r2SCAN+rVV10 run on phosphosilicate glass with one P to eight Si (modelled as Si32P4O74), one HCl molecule, at one cell's lowest site, centred 3.22 Å from the nearest atom of the undisturbed glass, closest contact H to O 1.96 Å (remark: not checked against measurements; the glass is a bond-switching model; for the intact gas, which may also react with the glass) finished: solution energy (from the free gas, negative if bound) = -0.47 eV, zero-point correction to the solution energy = 0.05 eV
DD-PBE0 on r2SCAN geometries run on single Mo impurity atom in H-free SiOC glass with 9% C, defect charge +3, EF at mid-gap, mean over cells (lowest-energy site in each) (remark: not checked against measurements; the glass is a bond-switching model) finished: solution energy (against a free Mo atom) = 1.91 eV
r2SCAN+rVV10 run on a-SiO₂, one Xe atom, energetically preferred site in one glass model, centered 3.23 Å from the nearest atom of the unperturbed network, closest approach Xe–O at 3.31 Å (remark: not checked against measurements; a learned potential made the glass) finished: solution energy (from the free gas, negative if bound) = -0.31 eV, zero-point correction to the solution energy = 0.01 eV
HSE06 on r2SCAN geometries run on additional lithium atom in the amorphous ZrSiO₄ matrix, defect charge +1, EF at mid-gap, mean over cells (lowest-energy site in each) (remark: not checked against measurements; a learned potential made the glass) finished: solution energy (against a free Li atom) = -4.61 eV
optB86b-vdW on r2SCAN geometries run on ruthenium monoaluminide in Pm-3m, #221, Ag replacing Al (AgAl), rich conditions defined by equilibrium with the elemental solids or by vacancy formation energies falling to zero, other intermetallic or compound phases disregarded (remark: not checked against measurements) finished: solution energy (Ru-rich, Ag from bulk Ag) = 2.02 eV, solution energy (Al-rich, Ag from bulk Ag) = 3.27 eV
optB86b-vdW on r2SCAN geometries run on tungsten monocarbide in P-6m2, #187, Ni at an interstitial site (Niᵢ) (remark: not checked against measurements) finished: solution energy (against bulk Ni) = 5.44 eV
RPBE on rescaled r2SCAN geometries run on IrAl in Pm-3m, F trapped at a vacancy of Ir, F next to 6 Al, including the vacancy's formation, F taken from F2 gas, removed Ir referred to the pure element (remark: not checked against measurements; the real crystal is probably full of vacancies, unlike this ideal one) finished: solution energy (without zero-point energy) = -0.67 eV, solution energy (with zero-point energy from r2SCAN) = -0.66 eV
HSE06 on r2SCAN geometries run on additional magnesium atom in the amorphous Si₂N₂O matrix, defect charge +1, EF at mid-gap, mean over cells (lowest-energy site in each) (remark: not checked against measurements; a learned potential made the glass; the guest binds to a flaw of the glass in some cells; charge or spin leaves the guest in some cells) finished: solution energy (against a free Mg atom) = -1.64 eV
HSE06 on r2SCAN geometries run on an extra Sn atom in amorphous AlN, charge 0, mean over cells' lowest sites (remark: not checked against measurements; a learned potential made the glass; the glass settled further in some cells) finished: solution energy (against a free Sn atom) = -0.52 eV
r2SCAN+rVV10 on rescaled r2SCAN geometries run on elemental ruthenium in P6₃/mmc, #194, Cl at an interstitial site (Clᵢ), most stable configuration, Cl chemical potential from HCl (reactant) and H₂ (product) (remark: not checked against measurements; the small cell strains the interstitial, raising its energy) finished: solution energy (without zero-point energy) = 7.70 eV, solution energy (with zero-point energy from r2SCAN) = 7.73 eV
r2SCAN run on molybdenum mononitride in Pnma, #62, Ni replacing Mo (NiMo) (remark: not checked against measurements; the perfect host can distort, which makes this less sure) finished: solution energy (against bulk Ni and bulk Mo) = 1.71 eV
r2SCAN on r2SCAN+rVV10 geometries run on organosilicate glass (SiCOH) with one methyl group to three Si (modelled as Si30C10O55H30), one H2O molecule, at one cell's lowest site, centred 2.73 Å from the nearest atom of the undisturbed glass, closest contact H to O 2.15 Å (remark: not checked against measurements; the glass is a bond-switching model) finished: solution energy (from the free gas, negative if bound) = -0.39 eV
rev-vdW-DF2 on r2SCAN+rVV10 geometries run on amorphous sp²-bonded BN, one Ar atom, at one cell's lowest site, centred 2.79 Å from the nearest atom of the undisturbed glass, closest contact Ar to N 2.97 Å (remark: not checked against measurements; the glass is a bond-switching model) finished: solution energy (from the free gas, negative if bound) = 0.12 eV
r2SCAN run on niobium(III) nitride in P-6m2, #187, W at an interstitial site (Wᵢ) (remark: not checked against measurements) finished: solution energy (against bulk W) = 12.50 eV
optB86b-vdW on r2SCAN geometries run on hafnium diboride in P6/mmm, #191, Ru replacing B (RuB) (remark: not checked against measurements; may not be converged with the cell's size) finished: solution energy (against bulk Ru and bulk B) = 6.10 eV
HSE06 on r2SCAN geometries run on an extra In atom in amorphous silicon oxycarbide with 9% C and no H, charge +3, Fermi level at mid-gap, mean over cells' lowest sites (remark: not checked against measurements; the glass is a bond-switching model) finished: solution energy (against a free In atom) = 3.65 eV